Computed values

| Crystal | Space group | Method | Formation enthalpy [eV/atom] |
|---|---|---|---|
| CuPdO3 | P-1, triclinic | r2SCAN+U | -0.63 |
| Tl2AgAuGe2Te6 | C2/c, monoclinic | r2SCAN | -0.17 |
| CoZn3 | I4/mmm, tetragonal | r2SCAN | -0.03 |
| IrInAs | F-43m, cubic | r2SCAN | -0.12 |